Computed values

We ran RPBE on the (114) surface of HfMn2Ga5 in I4/mmm and found that its RPBE adsorption energy of C is 2.64 eV.